[band alignment in G0W0 (on r2SCAN's bands)] LiO2Pr (space group P21/c, monoclinic), (11-1) face, against: Si (remark: about 0.4 eV less on a face of like energy; 4f levels left out): CBO vs Si (G0W0, most stable face) = 4.88 eV